| Crystal | Space group | Functional | Remark | Result |
|---|---|---|---|---|
| KH | Cmcm | HSE06 hybrid DFT | with a line 96% as strong at 451 cm⁻¹ | strongest IR-active phonon frequency from the HSE06 hybrid functional 274 cm-1 |
| Tl2O | P-3m1, trigonal | HSE06+D3 | with a line 91% as strong at 298 cm⁻¹ | strongest IR-active phonon frequency from the HSE06 hybrid functional 137 cm-1 |
| HfCu2O3 | P63cm, hexagonal | HSE06 hybrid DFT | with a line 81% as strong at 616 cm⁻¹ | strongest IR-active phonon frequency from the HSE06 hybrid functional 312 cm-1 |
| InSI | Pbca, orthorhombic | HSE06+D3 | relaxed again to a c axis 12% shorter than its try's | strongest IR-active phonon frequency from the HSE06 hybrid functional 282 cm-1; IR intensity of the strongest mode (HSE06) 207 km/mol per formula unit; total IR intensity per unit volume (HSE06) 6.18 km/mol per Å³; fraction of the total IR intensity in the strongest line (HSE06) 34 %; HSE06 maximum zone-center phonon frequency without the non-analytical term correction 341 cm-1 |